Calculated properties

Within rev-vdW-DF2, atomic hydrogen occupying a subsurface interstice of the stepped Rh(211) facet (weakest-bound H at 9.9 atoms/nm² (7/cell), most stable subsurface site at depth ≤ 2.15 Å, others still adsorbed) is found to have a frozen-host frequency of the lowest-lying of the three vibrational modes of the hydrogen atom of 658 cm-1, a H local vibrational mode (LVM) frequency, middle of three, host frozen of 706 cm-1 and a highest of the three vibrational frequencies of H (host atoms fixed) of 749 cm-1.

Within rev-vdW-DF2, an adsorbed H atom on ZrSi2(021) with Si termination (c shortest, b longest, 1.6 H atoms per nm², ground-state site) is found to have a frozen-host frequency of the lowest-lying of the three vibrational modes of the hydrogen atom of 555 cm-1, a H local vibrational mode (LVM) frequency, middle of three, host frozen of 605 cm-1 and a highest of the three vibrational frequencies of H (host atoms fixed) of 1741 cm-1.

an adsorbed H atom on Al3Ti(110) with Al termination (H coverage 10.0 atoms/nm² (7 per cell), most weakly bound adatom at its most stable site, the rest staying adsorbed) was studied in rev-vdW-DF2, where its frozen-host frequency of the lowest-lying of the three vibrational modes of the hydrogen atom equals 496 cm-1, its H local vibrational mode (LVM) frequency, middle of three, host frozen equals 908 cm-1 and its highest of the three vibrational frequencies of H (host atoms fixed) equals 1188 cm-1.

Within rev-vdW-DF2, subsurface H interstitial in Pd(111) (weakest-bound H at 10.1 atoms/nm² (6/cell), most stable subsurface site at depth ≤ 2.15 Å, others still adsorbed) is found to have a frozen-host frequency of the lowest-lying of the three vibrational modes of the hydrogen atom of 470 cm-1, a H local vibrational mode (LVM) frequency, middle of three, host frozen of 618 cm-1 and a highest of the three vibrational frequencies of H (host atoms fixed) of 632 cm-1.